Calculated properties

According to PBEsol, TlPbBr3 (Pm-3m) has a formation energy per atom of -0.85 eV atom⁻¹. At the PBEsol level, ordered PbHf0.5Zr0.5O3 (P4/mmm, No. 123) (remark: doubtful: it includes the strain energy of another functional's geometry) shows a formation energy per atom of -2.58 eV atom⁻¹. According to MACE-MPA-0 (machine-learned potential), ordered W0.2Mo0.8 (I4/mmm, No. 139) has a formation energy per atom of 0.33 eV atom⁻¹. At the r2SCAN level, wurtzite-derived magnesium germanium nitride shows a formation energy per atom of -0.73 eV atom⁻¹. According to LDA, ZrVSiN (R3m) has a formation energy per atom of -1.04 eV atom⁻¹. According to LDA, Sc2Ga (P63/mmc) (remark: doubtful: it includes the strain energy of another functional's geometry) has a formation energy per atom of -0.53 eV atom⁻¹. According to r2SCAN, Ga4N2PAs (I-42m, No. 121) has a formation energy per atom of -0.28 eV atom⁻¹. According to PBE, In3BN4 (Cmc2_1, No. 36) has a formation energy per atom of 0.13 eV atom⁻¹. At the r2SCAN level, 21R-carborundum (R3m, No. 160) shows a formation energy per atom of 0.49 eV atom⁻¹. When SiC (phase not stated) is measured, the formation enthalpy is -65.3 kJ/mol (298 K, marked uncertain). According to r²SCAN+rVV10, ordered Sn0.5Ge0.5S0.5Te0.5 (R3m, No. 160) has a formation energy per atom of -0.24 eV atom⁻¹. At the SevenNet-0 (machine-learned potential) level, Sr2NbTiO6 (I4/m) shows a formation energy per atom of -3.00 eV atom⁻¹. According to PBEsol, PtPdAu2 (P2/m, No. 10) has a formation energy per atom of -0.02 eV atom⁻¹. At the PBEsol level, rocksalt zirconium(IV) carbide shows a formation energy per atom of -0.95 eV atom⁻¹. As measured, ZrC (Fm-3m) has a formation enthalpy of -45 kcal/mol (298 K). At the PET-OMat-S (machine-learned potential) level, AuGaSTe (Pm, No. 6) shows a formation energy per atom of -0.14 eV atom⁻¹. According to PBEsol, Y3ReO8 (Cmcm, No. 63) has a formation energy per atom of -2.93 eV atom⁻¹. According to PBEsol, Ga2AlN3 (P3m1, No. 156) (P3m1 order with 33% unlike pairs) has a formation energy per atom of -0.92 eV atom⁻¹. At the PET-MAD-S 1.6 (machine-learned potential) level, bismuth antimonide (R3m, No. 160) shows a formation energy per atom of -0.02 eV atom⁻¹. According to PBEsol, sodium lanthanum disulfide (I4_1/amd, No. 141) (started as Fdd2) has a formation energy per atom of -1.86 eV atom⁻¹. At the PBEsol level, SrCa2CO (P3m1, No. 156) shows a formation energy per atom of -0.83 eV atom⁻¹. According to PBE, DyCoGe (Pnma) has a formation energy per atom of -0.66 eV atom⁻¹. According to SCAN, W2Hf3C5 (I-4m2, No. 119) (remark: doubtful: it includes the strain energy of another functional's geometry) has a formation energy per atom of -0.07 eV atom⁻¹. According to PBE, Hf2W2AlC3 (P-3m1, No. 164) has a formation energy per atom of -0.37 eV atom⁻¹. According to WC, CoNiAl4 (P4/nmm) (remark: doubtful: it includes the strain energy of another functional's geometry) has a formation energy per atom of -0.38 eV atom⁻¹. According to PBEsol, TiTa2NbAl8 (Imm2, No. 44) has a formation energy per atom of -0.31 eV atom⁻¹. According to PET-MAD-S 1.6 (machine-learned potential), HfNbGe4 (F222, No. 22) has a formation energy per atom of -0.38 eV atom⁻¹. At the PBE level, BaPbHf2O6 (Pmm2, No. 25) (remark: doubtful: it includes the strain energy of another functional's geometry) shows a formation energy per atom of -2.99 eV atom⁻¹. At the LAK level, lithium iron(II) phosphate (Fdd2, No. 43) (spins ferromagnetic) (remark: doubtful: it includes the strain energy of another functional's geometry) shows a formation energy per atom of -2.27 eV atom⁻¹. Experiment gives LiFePO4 (triphylite, Pnma) a formation enthalpy of -1616 kJ/mol (298 K). According to AM05, CoAgSnSb (Pmn2_1, No. 31) (remark: doubtful: it includes the strain energy of another functional's geometry) has a formation energy per atom of 0.10 eV atom⁻¹. At the PET-OMAD-S (machine-learned potential) level, PbHgSSe (Pmm2, No. 25) shows a formation energy per atom of -0.26 eV atom⁻¹. According to LDA, Rb2BaMgP2O8 (P-3m1, No. 164) (remark: doubtful: it includes the strain energy of another functional's geometry) has a formation energy per atom of -2.82 eV atom⁻¹. At the PBE+D3 level, ordered BiOBr0.5I0.5 (P4mm, No. 99) shows a formation energy per atom of -1.23 eV atom⁻¹. According to TPSS, wurtzite ZnTe (P63mc) has a formation energy per atom of -0.40 eV atom⁻¹. Experimentally, ZnTe (F-43m) has a formation enthalpy of -28.5 kcal/mol, or -0.618 eV/atom (298 K).